compound & system & method & remark & shortest Br-Ni bond length between adsorbate and surface [angstrom] \\
\hline
HBr adsorbed on bare Ni(111) & coverage 1.20 per nm², intact & rev-vdW-DF2 & at best metastable, as a reacted form is lower in r2SCAN+rVV10 & 2.54 \\